formula; space group; system; method; remark; γ_surf [J/m^2]; expt.
hexagonal zirconium mononitride; P6_3/mmc; (10-10) surface, 11.0 Å thick layer; revPBE; doubtful: it includes the strain energy of another functional's geometry; 1.51; -
rock-salt magnesium sulphide; -; (001) surface, 10.4 Å thick layer; DFT (LDA); doubtful: it includes the strain energy of another functional's geometry; 0.58; -
Pd; Fm-3m; (111) surface, 4.5 Å film; DFT-PBEsol; -; 1.66; Pd (fcc, Fm-3m): mean surface energy = 2.1 J/m²
hexagonal chromium(II) selenide; P6_3/mmc; (11-20) surface, 5.5 Å thick layer; DFT-PBE; "not the ground state; doubtful: it includes the strain energy of another functional's geometry"; 0.58; -
HfZrC2; P4/mmm; (110) surface, 7.0 Å film; DFT-PBEsol; -; 1.93; -
SnGeO4; P-421m; (001) surface, 6.1 Å film; DFT-PBE; doubtful: it includes the strain energy of another functional's geometry; 1.00; -
monoclinic Si5C3Ge2; C2; (100) surface, 7.6 Å thick layer; PET-OMAD-S (machine-learned potential); -; 1.70; -
w-boron nitride; -; (10-10) surface, 11.0 Å thick layer; PET-OMAD-S (machine-learned potential); -; 2.28; -
InAlPSb; P3m1; (11-20) surface, 4.3 Å film; DFT-PBE; -; 0.26; -
orthorhombic IrPtGe2 (iridium platinum germanide); Pmc2_1; (010) surface, 6.3 Å thick layer; DFT-PBEsol; doubtful: it includes the strain energy of another functional's geometry; 2.01; -
orthorhombic ordered PtSi0.5Ge0.5; Pmc2_1; (010) surface, 12.2 Å thick layer; DFT-PBE; -; 1.60; -
trigonal ScInAlN3 (scandium indium aluminum nitride); P3m1; (11-20) surface, 9.4 Å thick layer; DFT-PBEsol; -; 2.19; -